Simulation summary

According to r²SCAN on HSE06 geometries, a Pt atom occupying a Ga lattice site in wurtzite gallium(III) nitride (charge 0, spin 3/2, about C3v symmetry, nucleus: Ga with 4 N at 1.94 to 1.95 Å, 6.38 Å from the atom with the most spin, mean of 6 alike) has a CQ(⁶⁹Ga) of 2.72 MHz and an integrated spin magnetization in the atom's Voronoi volume of 0.001 electrons.